First-principles data

crystal & system & method & remark & result \\
\hline
MgZnO2 (Pmc2₁) containing 6.6×10²⁰ cm⁻³ Sb dopants on Zn sites (Sb occupancy of 3.12% of the Zn sites) & ordered alloy, neutral dopants (periodic supercell), pristine r2SCAN lattice, site symmetry C_s, spin-orbit coupling excluded & TASK on r²SCAN geometries & not checked against measurements; another form is close in energy, and other methods may prefer it & E_F − E_CBM of the pure host at equal electron concentration with a homogeneous compensating background charge 0.691 eV \\
MgZnO2 (Pmc2₁) containing 6.6×10²⁰ cm⁻³ Ga dopants on Mg sites (Ga occupancy of 3.12% of the Mg sites) & ordered alloy, periodically repeated neutral dopants, lattice constants fixed at the undoped r2SCAN values, no SOC & TASK on r²SCAN geometries & not checked against measurements & E_F − E_CBM of the pure host at equal electron concentration with a homogeneous compensating background charge 0.691 eV \\
substitutionally Al-doped MgZnO2 (Pmc21, 6.25% of Mg sites, 1.3×10²¹ cm⁻³) & ordered alloy, periodically repeated neutral dopants, lattice constants fixed at the undoped r2SCAN values, no SOC & LAK on r²SCAN geometries & not checked against measurements & E_F − E_CBM of the pure host at equal electron concentration with a homogeneous compensating background charge 1.086 eV \\
ZnSe (space group F-43m) doped with Al to 1.4×10²¹ cm⁻³ (6.25% substitution of Zn) & regularly spaced neutral dopants, constrained to the pristine r2SCAN cell, no SO coupling & DFT-r2SCAN & not checked against measurements; the sampled k-points may miss some valleys & E_F − E_CBM of the pure host at equal electron concentration with a homogeneous compensating background charge 1.354 eV \\
BAs (F-43m) with S on 3.12% of the As sites (1.1×10²¹ cm⁻³) & periodic array of neutral dopants, at the undoped r2SCAN lattice, no spin-orbit coupling & LAK on r²SCAN geometries & not checked against measurements & Fermi energy measured from the bottom of the conduction band 0.271 eV \\
InAlP2 (P-4m2) with S on 6.25% of the P sites (1.4×10²¹ cm⁻³) & ordered alloy, periodic array of neutral dopants, at the undoped r2SCAN lattice, no spin-orbit coupling & DFT-r2SCAN & not checked against measurements; the Fermi level is uncertain; the sampled k-points may miss some valleys & Fermi energy measured from the bottom of the conduction band 0.370 eV \\
ZnO (space group P63mc) doped with 2.6×10²¹ cm⁻³ P (6.25% of the Zn sublattice) & neutral dopant array, unrelaxed cell (undoped r2SCAN lattice), site symmetry m, SOC off & HSE06 on r²SCAN geometries & not checked against measurements; the Fermi level is uncertain & Fermi energy measured from the bottom of the conduction band 1.371 eV \\
R3m-phase InGaZnO4 doped on the Zn site at B/(B + Zn) = 11.1 at.% (1.4×10²¹ B atoms/cm³) & layered Ga/Zn ordering, periodically repeated neutral impurities of C_s symmetry, r2SCAN lattice of the pure host crystal, spin-orbit coupling not included & HSE06 on r²SCAN geometries & not checked against measurements; another form is close in energy, and other methods may prefer it & Fermi energy measured from the bottom of the conduction band 1.353 eV \\
Si-substituted GaSb (F-43m, 3.12% Si occupancy on the Ga site, 5.5×10²⁰ cm⁻³) & without spin-orbit coupling, r2SCAN+rVV10 cell size and shape kept as before doping, periodically spaced neutral dopants & LAK on r²SCAN geometries & not checked against measurements; the sampled k-points may miss some valleys & Fermi energy measured from the bottom of the conduction band 0.430 eV \\
MgZnO2 (Pmc21) with In on 6.25% of the Zn sites (1.3×10²¹ cm⁻³) & ordered alloy, periodic array of neutral dopants, at the undoped r2SCAN lattice, no spin-orbit coupling & TASK on r²SCAN geometries & not checked against measurements & penetration of the Fermi level into the rigid conduction band of the undoped host filled with as many electrons 1.021 eV; rigid-band density of states at the Fermi level of the undoped host at the same electron concentration 2.3e+21 per eV per cm³ \\
I-substituted In2O3 (Ia-3, 2.08% of O atoms replaced, dopant density 9.5×10²⁰ cm⁻³) & regularly spaced neutral dopants, constrained to the pristine r2SCAN cell, no SO coupling & TASK on r²SCAN geometries & not checked against measurements & penetration of the Fermi level into the rigid conduction band of the undoped host filled with as many electrons 1.110 eV; rigid-band density of states at the Fermi level of the undoped host at the same electron concentration 1.6e+21 per eV per cm³ \\
heavily Mo-doped ZnO (P6₃mc) at a doping level of 5.9×10²⁰ cm⁻³ (1.39% of Zn replaced) & periodic doping, neutral charge state, lattice vectors held at pristine r2SCAN values, 3m symmetry at the dopant, SOC off & LAK on r²SCAN geometries & not checked against measurements & E_F − E_CBM of the pure host at equal electron concentration with a homogeneous compensating background charge 1.185 eV \\
W-doped Zn2SnO4 (P4122) with 6.25% of the Sn sites substituted (7.7×10²⁰ cm⁻³) & regularly spaced neutral dopants, constrained to the pristine r2SCAN cell, no SO coupling & TASK on r²SCAN geometries & not checked against measurements; dopant states pin the Fermi level, so the carrier count is an estimate & penetration of the Fermi level into the rigid conduction band of the undoped host filled with as many electrons 0.533 eV; rigid-band density of states at the Fermi level of the undoped host at the same electron concentration 1e+21 per eV per cm³ \\
fluorine-doped α-Ga2O3 (R-3c), 2.08% O-site substitution, 1.3×10²¹ cm⁻³ & regularly spaced neutral dopants, constrained to the pristine r2SCAN cell, no SO coupling & DFT-r2SCAN & not checked against measurements & penetration of the Fermi level into the rigid conduction band of the undoped host filled with as many electrons 1.280 eV; rigid-band density of states at the Fermi level of the undoped host at the same electron concentration 2e+21 per eV per cm³ \\
Sn-substituted GaP (F-43m, 1.56% Sn occupancy on the Ga site, 3.9×10²⁰ cm⁻³) & regularly spaced neutral dopants, constrained to the pristine r2SCAN cell, no SO coupling & LAK on r²SCAN geometries & not checked against measurements & penetration of the Fermi level into the rigid conduction band of the undoped host filled with as many electrons 0.138 eV; rigid-band density of states at the Fermi level of the undoped host at the same electron concentration 4.5e+21 per eV per cm³ \\
GaP (space group F-43m) doped with Si to 1.5×10²¹ cm⁻³ (6.25% substitution of Ga) & regularly spaced neutral dopants, constrained to the pristine r2SCAN cell, no SO coupling & DFT-r2SCAN & not checked against measurements & penetration of the Fermi level into the rigid conduction band of the undoped host filled with as many electrons 0.309 eV; rigid-band density of states at the Fermi level of the undoped host at the same electron concentration 9.7e+21 per eV per cm³ \\
InN (P63mc) with Si on 2.78% of the In sites (8.9×10²⁰ cm⁻³) & periodic array of neutral dopants, at the undoped r2SCAN lattice, no spin-orbit coupling & DFT-r2SCAN & not checked against measurements & E_F − E_CBM of the pure host at equal electron concentration with a homogeneous compensating background charge 1.585 eV \\
GaAlAs2 (P-4m2) with Si on 12.5% of the Ga sites (1.4×10²¹ cm⁻³) & ordered alloy, periodic array of neutral dopants, at the undoped r2SCAN lattice, no spin-orbit coupling & TASK on r²SCAN geometries & not checked against measurements; the sampled k-points may miss some valleys & E_F − E_CBM of the pure host at equal electron concentration with a homogeneous compensating background charge 0.587 eV \\
GaSb (F-43m) with Si on 6.25% of the Ga sites (1.1×10²¹ cm⁻³) & periodic array of neutral dopants, at the undoped r2SCAN+rVV10 lattice, no spin-orbit coupling & DFT-r2SCAN & not checked against measurements; the sampled k-points may miss some valleys & Fermi energy measured from the bottom of the conduction band 0.680 eV \\